DFT results

Hf3Te8Ti (space group R-3m) was studied in r²SCAN+D3(BJ), where its a-axis lattice constant equals 7.848 angstrom, its lattice constant c equals 20.81 angstrom, its volumetric mass density equals 7.201 g cm⁻³, its average distance from each atom to its closest neighbor equals 2.833 angstrom and its average interlayer distance d equals 6.935 angstrom.

Within r²SCAN, AgCd2GaSe4 (space group Cm) is found to have an a-axis lattice constant of 15.43 angstrom, a unit-cell parameter b of 4.194 angstrom and a lattice constant c of 7.412 angstrom.

Within r²SCAN, a Ga dopant on a Ge site in CoGe2Ir (space group Fm-3m) (1 of 16 replaced) is found to have an a-axis lattice constant of 6.022 angstrom, an average of the 8 shortest interatomic distances from the doping site of 2.615 angstrom and a relative change in volume per atom of -0.418 %.

Within r²SCAN, Cd2Mg2STe3 (space group P1) is found to have an a-axis lattice constant of 4.465 angstrom, a unit-cell parameter b of 7.736 angstrom and a lattice constant c of 7.758 angstrom.

Ba2InO6Pt (space group Fm-3m) was studied in r²SCAN, where its a-axis lattice constant equals 8.239 angstrom.

Ga2IrSr2 (space group C2/m) was studied in PBEsol, where its a-axis lattice constant equals 11.52 angstrom, its unit-cell parameter b equals 4.344 angstrom, its lattice constant c equals 11.13 angstrom, its volumetric mass density equals 6.781 g cm⁻³, its average distance from each atom to its closest neighbor equals 2.788 angstrom and its lattice parameter β (conventional cell) equals 116.9 deg.

Within HSE06, a Ge dopant on a P site in O8P2SrTi (space group C2/c) (1 of 8 replaced) is found to have an a-axis lattice constant of 16.62 angstrom, a unit-cell parameter b of 5.233 angstrom, a lattice constant c of 8.294 angstrom, an average of the 4 shortest interatomic distances from the doping site of 1.740 angstrom and a relative change in volume per atom of 1.216 %.

Within r²SCAN, a Zn dopant on a Ge site (site 1 of 3) in AgGa3Ge4Sr2 (space group C222) (1 of 12 replaced) (remark: doubtful: the k-mesh, or the interpolation on it, may be too coarse) is found to have an a-axis lattice constant of 6.495 angstrom and a unit-cell parameter b of 6.423 angstrom.

S3SeSnV (space group Ima2) was studied in r²SCAN, where its a-axis lattice constant equals 7.668 angstrom, its unit-cell parameter b equals 10.37 angstrom, its lattice constant c equals 6.728 angstrom, its volumetric mass density equals 4.281 g cm⁻³, its average distance from each atom to its closest neighbor equals 2.428 angstrom and its avg. distance from V to its 6 NNs equals 2.426 angstrom.

Within PBEsol, Bi5In5Sn2 (space group C2/m) is found to have an a-axis lattice constant of 11.30 angstrom, a unit-cell parameter b of 5.158 angstrom and a lattice constant c of 12.69 angstrom.

sellaite (magnesium difluoride) was studied in HSE06, where its a-axis lattice constant equals 4.641 angstrom, its lattice constant c equals 3.054 angstrom, its volumetric mass density equals 3.145 g cm⁻³, its average distance from each atom to its closest neighbor equals 1.992 angstrom and its minimum distance between any two atoms equals 1.992 angstrom. As measured, it has a = 4.621, c = 3.053 Å and a density of 3.13 g/cm³ (tetragonal).

TiCoPtAl (space group I-4m2) was studied in r²SCAN, where its a-axis lattice constant equals 3.926 angstrom and its lattice constant c equals 7.036 angstrom.

Within r²SCAN, Bi substituting for Se in chalcopyrite CuGaSe2 (space group I-42d) (1 in 16) is found to have an a-axis lattice constant of 5.626 angstrom, a lattice constant c of 11.26 angstrom, an average of the 4 shortest interatomic distances from the doping site of 2.623 angstrom and a relative change in volume per atom of 2.073 %.

Within r²SCAN, a Nb dopant on a Ta site in a sheet of HfS3SeTa (1 of 6 replaced) is found to have an a-axis lattice constant of 3.531 angstrom, a unit-cell parameter b of 6.153 angstrom, a distance between the outermost atomic planes of 3.235 angstrom, an average of the 6 shortest interatomic distances from the doping site of 2.568 angstrom and an areal strain based on area per atom of 0.265 %.

Within r²SCAN, AsPd2Te (space group P21/c) is found to have an a-axis lattice constant of 8.255 angstrom, a unit-cell parameter b of 6.547 angstrom, a lattice constant c of 5.883 angstrom, a volumetric mass density of 8.745 g cm⁻³, an average distance from each atom to its closest neighbor of 2.573 angstrom and a lattice parameter β (conventional cell) of 97.17 deg.

Within r²SCAN, a Ge dopant on an Al site in Al2WZn (space group I4/mmm) (1 of 18 replaced) is found to have an a-axis lattice constant of 3.770 angstrom, a lattice constant c of 8.209 angstrom, an average of the 12 shortest interatomic distances from the doping site of 2.763 angstrom and a relative change in volume per atom of -0.003 %.

Within r²SCAN, an O dopant on a N site (site 2 of 6) in CHf6N6Zr (space group Cm) (1 of 18 replaced) is found to have an a-axis lattice constant of 5.578 angstrom, a unit-cell parameter b of 3.222 angstrom, a lattice constant c of 18.49 angstrom, an average of the 6 shortest interatomic distances from the doping site of 2.362 angstrom and a relative change in volume per atom of 0.153 %.

A Hg dopant on a Zn site in RuZn2Zr3 (space group P-3m1) (1 of 12 replaced) was studied in r²SCAN, where its a-axis lattice constant equals 4.667 angstrom, its lattice constant c equals 5.791 angstrom, its average of the 14 shortest interatomic distances from the doping site equals 3.103 angstrom and its relative change in volume per atom equals 0.998 %.

cobalt pyroborate (space group P-1) was studied in HSE06, where its a-axis lattice constant equals 3.185 angstrom, its unit-cell parameter b equals 6.164 angstrom and its lattice constant c equals 9.250 angstrom.

A vanadium dopant on a Ti site (site 3 of 3) in HfMg2O10Ti3 (space group Cm) (with 16.7% vanadium) was studied in HSE06, where its a-axis lattice constant equals 9.819 angstrom, its unit-cell parameter b equals 3.790 angstrom, its lattice constant c equals 10.09 angstrom, its average of the 6 shortest interatomic distances from the doping site equals 1.958 angstrom and its relative change in volume per atom equals -0.365 %.

Within r²SCAN+rVV10, Nb substituting for Ta in TaSnPtS6 (space group P1) (1 in 4) is found to have an a-axis lattice constant of 3.544 angstrom, a unit-cell parameter b of 5.804 angstrom and a lattice constant c of 9.344 angstrom.

A Na dopant on a Ta site in AlCo2Ta (space group Fm-3m) (1 of 8 replaced) was studied in r²SCAN, where its a-axis lattice constant equals 5.916 angstrom, its average of the 8 shortest interatomic distances from the doping site equals 2.662 angstrom and its relative change in volume per atom equals -0.232 %.

Te substituting for Sb (site 4 of 4) in In3Al3As2Sb4 (space group Cm) (25% Te) was studied in r²SCAN, where its a-axis lattice constant equals 19.31 angstrom, its unit-cell parameter b equals 4.396 angstrom, its lattice constant c equals 8.935 angstrom, its average of the 4 shortest interatomic distances from the doping site equals 2.854 angstrom and its relative change in volume per atom equals 1.976 %.

Ra2TeF2 (space group I4/mmm) was studied in HSE06, where its a-axis lattice constant equals 4.489 angstrom, its lattice constant c equals 14.49 angstrom, its volumetric mass density equals 7.026 g cm⁻³, its average distance from each atom to its closest neighbor equals 2.945 angstrom and its minimum distance between any two atoms equals 2.735 angstrom.

A Br dopant on a Cl site (1-fold site) in diaboleite (Cl2CuH4O4Pb2) (1 of 4 replaced) was studied in HSE06, where its a-axis lattice constant equals 5.912 angstrom, its lattice constant c equals 5.693 angstrom, its ⟨d_NN⟩ at the dopant site equals 2.667 angstrom and its relative change in volume per atom equals 2.354 %.

Ca3STe2 (space group P63/mmc) was studied in HSE06, where its a-axis lattice constant equals 4.294 angstrom and its lattice constant c equals 22.07 angstrom.

A P dopant on a Te site (site 1 of 2) in Sn2SrTe3 (space group C2/m) (1 of 15 replaced) was studied in r²SCAN, where its a-axis lattice constant equals 7.863 angstrom, its unit-cell parameter b equals 13.79 angstrom, its lattice constant c equals 4.570 angstrom, its average of the 6 shortest interatomic distances from the doping site equals 2.928 angstrom and its relative change in volume per atom equals -2.296 %.

Within r²SCAN, a Te dopant on a Se site in a sheet of BSe2Ta2 (1 of 14 replaced) is found to have an a-axis lattice constant of 3.389 angstrom, a distance between the outermost atomic planes of 6.163 angstrom, an average of the 3 shortest interatomic distances from the doping site of 2.808 angstrom and an areal strain based on area per atom of 0.384 %.

A Cd dopant on a Zn site in zinc selenite (space group Pnma) (1 of 8 replaced) was studied in r²SCAN, where its a-axis lattice constant equals 5.983 angstrom, its unit-cell parameter b equals 7.730 angstrom, its lattice constant c equals 5.075 angstrom, its average of the 6 shortest interatomic distances from the doping site equals 2.309 angstrom and its relative change in volume per atom equals 2.439 %.

A Cl dopant on an O site (next to 1 Mo) in molybdic anhydride (space group Pnna) (1 of 24 replaced) was studied in r²SCAN, where its a-axis lattice constant equals 5.656 angstrom, its unit-cell parameter b equals 7.227 angstrom, its lattice constant c equals 5.489 angstrom, its ⟨d_NN⟩ at the dopant site equals 2.387 angstrom and its relative change in volume per atom equals 2.142 %.

In5Rh2Zn (space group P42/m) was studied in r²SCAN, where its a-axis lattice constant equals 6.903 angstrom, its lattice constant c equals 7.204 angstrom, its volumetric mass density equals 8.179 g cm⁻³, its average distance from each atom to its closest neighbor equals 2.613 angstrom and its minimum distance between any two atoms equals 2.591 angstrom.

Within r²SCAN, CaZn2 (space group P63/mmc) is found to have an a-axis lattice constant of 5.546 angstrom and a lattice constant c of 8.776 angstrom.